First-principles data

Calculations on LuO2Rb in No. 166 with r2SCAN yield a density ρ of 7.42 g/cm³ and an E_hull (compound itself excluded from the hull) of -107 meV atom⁻¹. As measured, it has a density of 7.6 g/cm³.

Calculations on HfB2 (hafnium diboride) in No. 166 with PBE yield a density ρ of 10.18 g/cm³, an energy of cohesion of 6.90 eV atom⁻¹ and a DOS(EF) of 0.39 per eV per atom. When HfB2 (P6/mmm) is measured, the density is 11.21 g/cm³ and the cohesive energy is 494 kcal/mol (derived from the formation enthalpy).

With r2SCAN, we obtain for Cs2F9Tl7 in No. 143 a density ρ of 7.24 g/cm³, an E_hull (compound itself excluded from the hull) of 40 meV atom⁻¹ and an energy of cohesion of 3.39 eV atom⁻¹.

With r2SCAN, we obtain for VCrH4 in R-3m a density ρ of 4.49 g/cm³, an E_hull (compound itself excluded from the hull) of -22 meV atom⁻¹, an energy of cohesion of 3.08 eV atom⁻¹ and a DOS(EF) of 0.25 per eV per atom.

Calculations on Zn7Ga6 in R-3 with LDA yield a density ρ of 7.34 g/cm³ and a DOS(EF) of 0.32 per eV per atom.

With LAK, we obtain for Li6AlP3 in Cm a density ρ of 1.79 g/cm³ and an E_hull (compound itself excluded from the hull) of 34 meV atom⁻¹.

With r2SCAN, we obtain for Sr3Mn2Ni4As6 in I4/mmm a density ρ of 6.01 g/cm³, an E_hull (compound itself excluded from the hull) of 7 meV atom⁻¹, an energy of cohesion of 3.97 eV atom⁻¹ and a DOS(EF) of 0.42 per eV per atom.

Calculations on La3Mg5Y5Zn2 in No. 107 with r2SCAN yield a density ρ of 4.42 g/cm³, an E_hull (compound itself excluded from the hull) of 18 meV atom⁻¹, an energy of cohesion of 3.09 eV atom⁻¹ and a DOS(EF) of 0.90 per eV per atom.

With r2SCAN+rVV10, we obtain for AgTe2Tl in No. 122 a density ρ of 6.82 g/cm³, an E_hull (compound itself excluded from the hull) of 70 meV atom⁻¹ and an energy of cohesion of 2.75 eV atom⁻¹.

Calculations on TeSe in P1 with r2SCAN+rVV10 yield a density ρ of 5.66 g/cm³, an E_hull (compound itself excluded from the hull) of 2 meV atom⁻¹ and an energy of cohesion of 2.60 eV atom⁻¹.

With r2SCAN, we obtain for BaK2Mo2O8 in No. 166 a density ρ of 4.00 g/cm³, an E_hull (compound itself excluded from the hull) of -5 meV atom⁻¹ and an energy of cohesion of 5.41 eV atom⁻¹.

Calculations on PrCrGe3 in P63/mmc with PBE yield a density ρ of 7.15 g/cm³, an E_hull (compound itself excluded from the hull) of 43 meV atom⁻¹ and a DOS(EF) of 0.42 per eV per atom.

With PBE, we obtain for BiCs5Te in No. 6 a density ρ of 3.19 g/cm³, an E_hull (compound itself excluded from the hull) of 74 meV atom⁻¹, an energy of cohesion of 1.79 eV atom⁻¹ and a DOS(EF) of 0.16 per eV per atom.

Calculations on Br3CdIn in No. 63 with r2SCAN+rVV10 yield a density ρ of 5.24 g/cm³, an E_hull (compound itself excluded from the hull) of 8 meV atom⁻¹ and an energy of cohesion of 2.60 eV atom⁻¹.

Calculations on Li2O3Pd2 in No. 2 with r2SCAN yield a density ρ of 5.64 g/cm³ and an energy of cohesion of 4.00 eV atom⁻¹.

Calculations on Hg3AsS4Cl in P63mc with r2SCAN+rVV10 yield a density ρ of 6.43 g/cm³, an E_hull (compound itself excluded from the hull) of 7 meV atom⁻¹ and an energy of cohesion of 2.44 eV atom⁻¹.